DFT results

[vdW-DF-cx] Al1 Pt5 Sn1 [P4/mmm], neutral Pt self-interstitial, 28-atom cell, chemical potentials of the pure elements (remark: doubtful: it includes the strain energy of another functional's geometry): defect formation enthalpy ΔHf = 0.30 eV
[HSE06] HfZrS4, neutral Zr vacancy in a sheet, 24-atom cell, from the pure elements (remark: doubtful: it includes the strain energy of another functional's geometry): defect formation enthalpy ΔHf = 7.94 eV
[PBEsol] BaMg2AgSi [I4mm], neutral Si-on-Ag antisite, 25-atom cell, from the pure elements: defect formation enthalpy ΔHf = -0.41 eV
[r2SCAN] SrSnS3 [Cmcm], neutral Sr interstitial, 30-atom cell, from the pure elements: defect formation enthalpy ΔHf = 0.15 eV
[r2SCAN+D3(BJ)] KVS2O8 [R-3], neutral S interstitial, 36-atom cell, from the pure elements: defect formation enthalpy ΔHf = 3.70 eV
[PET-OMat-S (machine-learned potential)] Au1 La5 Ru2 [Fmmm], neutral Ru-site vacancy, 32-atom cell, chemical potentials of the pure elements: defect formation enthalpy ΔHf = 1.04 eV
[PBEsol] Lu4 O12 Zr3 [P-1], neutral Zr-site vacancy (site 1 of 2), 38-atom cell, chemical potentials of the pure elements (remark: doubtful: two programs disagree under PBEsol): defect formation enthalpy ΔHf = 16.15 eV
[LDA] Ag1 Ga3 Ge4 Sr2 [P-4m2], neutral Ga self-interstitial, 30-atom cell, chemical potentials of the pure elements (remark: doubtful: it includes the strain energy of another functional's geometry): defect formation enthalpy ΔHf = 1.19 eV
[HSE06] Al4 Cu1 In1 O8 [F-43m], neutral O-site vacancy (next to 3 Al and 1 Cu), 28-atom cell, chemical potentials of the pure elements (remark: doubtful: it includes the strain energy of another functional's geometry): defect formation enthalpy ΔHf = 5.19 eV
[HSE06] ZrTi3O8 [P-4m2], neutral Ti vacancy (site 2 of 2), 48-atom cell, from the pure elements (remark: doubtful: it includes the strain energy of another functional's geometry): defect formation enthalpy ΔHf = 18.09 eV
[r2SCAN+D3(BJ)] Mo4 S1 Se6 Te1 [P3m1], neutral Te self-interstitial, 48-atom cell, chemical potentials of the pure elements (remark: doubtful: the cells may differ in a second way, such as a distortion that only some of them made, so their differences needn't come from the stated change): defect formation enthalpy ΔHf = 2.96 eV
[PET-OMat-S (machine-learned potential)] Ca2 P3 Pt7 Sc1 [I-4m2], neutral Pt-site vacancy (site 1 of 4), 26-atom cell, chemical potentials of the pure elements: defect formation enthalpy ΔHf = 2.14 eV